Formula, Space group, System, Method, Remark, Calculated Eg [eV]
double perovskite Ba2MnWO6, Fm-3m, -, DFT (PBEsol), doubtful: the gap is so narrow that the bands may be crossed or inverted, 0.07
Be2YNbSiGe, P3m1, 1 + 1 superlattice, optB88-vdW, -, 0.00
yttrium oxide chloride, "P4/nmm, no. 129", -, DFT (PBE), -, 4.99
Bi₂ScAlO₆, "R3, no. 146", 1/1 superlattice, HSE03, -, 3.86